| Formula | Case | Method | Remark | Isotropic ⁷⁵As hyperfine coupling a [MHz] | Axial ⁷⁵As hyperfine coupling b (A∥ = a + 2b) [MHz] |
|---|---|---|---|---|---|
| zinc-blende GaAs | S<sub>As</sub>-V<sub>Ga</sub> associate, charge 0, spin 1, about Cs symmetry, nucleus: As with 3 Ga at 2.44 to 2.47 Å, 3.61 Å from the atom with the most spin | DD-PBE0 on HSE06 geometries | the ground state is unsure; the isotropic part lacks core polarization | 207 | 36.5 |